First-principles data

Within r²SCAN, NaCl [Fm-3m] (in tension along [111], other stresses relaxed) (remark: past the first instability in r2SCAN) is found to have a distance between the Na-Cl neighbours that the load stretches most (at 52.5% tensile strain) of 3.367 Å, a distance between the Na-Cl neighbours that the load stretches most (at 55% tensile strain) of 3.407 Å, a distance between the Na-Cl neighbours that the load stretches most (at 57.5% tensile strain) of 3.449 Å and a distance between the Na-Cl neighbours that the load stretches most (at 60% tensile strain) of 3.491 Å.